RPBE//rev-vdW-DF2 gives BH2Cl_ads on molybdenum (111) (remark: the same calculation in rev-vdW-DF2 missed its lab check on binding energies; some starts fell apart, so it may be short-lived) a G_ads (harmonic), 10 Pa, 200 °C of -0.63 eV, a G_ads (harmonic), 10 Pa, 300 °C of -0.38 eV and a G_ads (harmonic), 10 Pa, 400 °C of -0.13 eV.